Simulation summary

- clean Co(0001) surface, surface Co atom (bonded to 9 Co, and to Cl and Ti of the adsorbate; 0.2 Å above the adsorbate-free surface's top heavy atom) beside the adsorbed product of the step TiCl4 → TiCl3* + Cl*, coverage 1.19 per nm²: RPBE ΔSCF on r²SCAN+rVV10 geometries (remark: its lab check passed, but had no case like this; the product may have lower forms; about the mean of a spin-split line) EB(Co 2p3/2) − EB(substrate Co 2p3/2) -0.19 eV
- ordered AlSb0.75As0.25 (space group P-43m), Cl replacing As (Cl_As), an ordered alloy, in the growth that favours it most, with chemical potentials relative to the elements of -2.47 eV for Cl and -1.22 eV for As: r²SCAN+rVV10 with HSE06 band edges (remark: the defect may not keep this charge in a larger cell; not checked against measurements) ΔEf(q = -1) with the Fermi energy at the VBM 4.33 eV
- single Sn atom adsorbed on monolayer 1T-SnS2: r²SCAN+rVV10 (remark: this method missed its lab check on barriers; may depend on the cell and k-mesh) lowest hopping diffusion barrier 0.277 eV
- a-Al2O3 on a-InGaZnO4, Ga atom (bonded to 4 O at 1.80 to 1.89 Å; 1.2 Å from the defect's centre; 0.8 Å into the amorphous InGaZnO4 from the interface) at an O vacancy with added 2 H (charge +4; 1.9 Å into the amorphous InGaZnO4 from the interface) in a stack: PBEsol ΔSCF on HSE06 geometries (remark: atoms' shifts narrowly missed their lab check; one small model of the interface; includes a wider rearrangement of the stack; atoms move off their sites; the passivant doesn't stay bonded at the defect) Ga 2p core-electron binding energy shift (ΔCEBE), zeroed at the interior average of the amorphous InGaZnO4 film without the defect 1.65 eV, initial-state term of the Ga 2p XPS chemical shift, measured from the mean peak position within the amorphous InGaZnO4 layer of the model without the defect 1.43 eV, Ga 2p final-state shift, referenced to the mean peak position in the interior of the pristine amorphous InGaZnO4 0.22 eV
- Er-doped antipolar orthorhombic Pbca Hf0.5Zr0.5O2 with 6.25% Er on the cation sites and 1.56% charge-compensating O vacancies on the O sites, clamped to the polar phase's (001) plane at 0% biaxial strain, in its own lowest orientation, one quasi-random Hf15Zr15Er2O63 cell: HSE06 on r²SCAN+rVV10 geometries (remark: not checked against measurements) relative energy with respect to the ferroelectric Pca2_1 film -6.0 meV per formula unit
- Si (space group Fd-3m), interstitial ruthenium atom at the Frank partial dislocation bounding an extrinsic stacking fault, Burgers vector 1/3⟨111⟩, line along ⟨110⟩, fault plane (111), core structure: 5/7 ring, with every atom fourfold, one defect per 15.4 Å of line: HSE06 on r²SCAN geometries (remark: the same calculation in r2SCAN missed its lab check) binding energy to the dislocation (positive = attractive) at a Fermi level 0.19 eV above the VBM 1.14 eV, binding energy to the dislocation (positive = attractive) at a Fermi level 0.8 eV above the VBM 1.14 eV
- bare Ir(111), O atom (in C5O5W; bonded to C; O-C 1.14 Å; one of 3 alike) of the adsorbed product of the step W(CO)6 → W(CO)5* + CO*, coverage 0.98 per nm²: RPBE ΔSCF on r²SCAN+rVV10 geometries (remark: its lab check passed, but had no case like this; the product may have lower forms) BE(O 1s) relative to the Fermi edge with single-line experimental calibration 532.06 eV
- diamond (C), substitutional Rh impurity (Rh_C), net spin 0 μB at charge +1 and 1 μB at charge 0: DFT-r2SCAN (remark: such energies were too low in their lab check) Eem^vert (e⁻ capture, initial q = +1) 1.63 eV, Franck-Condon photoionization energy for electron release from charge 0 2.19 eV, photon energy of vertical emission on hole capture at charge 0, if radiative 2.17 eV, E_abs for hole photoemission to the valence band from q = +1 (vertical) 2.73 eV
- amorphous InGaZnO_x (In/Ga/Zn molar ratio 10/1/1), O atom (of those within 4 Å) whose 1s level changes most at an O vacancy holding two H (charge 0): DFT-r2SCAN (remark: such values missed their lab check; a learned potential made the glass; some sites include a lasting rearrangement of the glass) unsigned ¹⁷O QCC (C_Q), avg. of 7 sites 3.26 MHz, lowest absolute value of C_Q(¹⁷O) across 7 sites 1.80 MHz, max abs(C_Q) of ¹⁷O over 7 sites 6.25 MHz, ¹⁷O NQCC (C_Q) magnitude scatter (1σ, N = 7 sites) 1.72 MHz
- MgO (space group Fm-3m), B on Mg's site next to a vacancy of O, charge +2, Cs symmetry, local vibrational mode: the 3rd highest of 4, mostly of atoms other than the defect's B: RPBE at r²SCAN's lattice (remark: its lab check passed, but had no case like this) harmonic vibrational wavenumber 834 cm^-1
- HfZrO4 (space group Pc), W on Hf's site next to a vacancy of O, polar orthorhombic phase, Hf and Zr in alternate (001) planes, charge -1, spin 1/2, on the O site with 1 Hf and 2 Zr at a mean 2.11 Å, about C1 symmetry, nucleus: Zr with 6 O at 2.02 to 2.27 Å, 3.1 Å from the atom with the most spin: DFT-HSE06 (remark: hardly checked against measurements for such a metal; this charge is never the stable one; the ground state is unsure; the isotropic part lacks core polarization) ⁹¹Zr anisotropic hyperfine coupling constant b (A∥ = a + 2b) -1.78 MHz
- Cu (space group Fm-3m), (100) cleavage through a layer of substitutional Zr on Cu sites, 3.92 Zr per nm² or 1 per 4 primitive cells of the plane, neutral cell, cut between atomic planes 1.79 Å apart: r²SCAN+rVV10 on r²SCAN geometries (remark: the same calculation in r2SCAN missed its lab check) change in relaxed ideal work of fracture per Zr atom (energy at the new surface minus that in the bulk, negative if embrittling) -0.65 eV, relaxed (W_sep − W_sep,pure)/W_sep,pure -10.0 %